crystal	symmetry	functional	remark	energy relative to the I-42m order [meV/atom]
cadmium mercury telluride Cd<sub>3</sub>HgTe<sub>4</sub>	Pc	PBE0-1/3	doubtful: it includes the strain energy of another functional's geometry	-0.267
copper bismuth scandium selenide Cu<sub>2</sub>BiScSe<sub>4</sub>	Amm2	ωB97X	doubtful: it includes the strain energy of another functional's geometry	-5.983
CuGa2Te4	C2	HSE06	doubtful: it includes the strain energy of another functional's geometry	3.334
Ag2HgSnTe4	Pmm2	PBEsol+D3(BJ)	doubtful: it includes the strain energy of another functional's geometry	23.82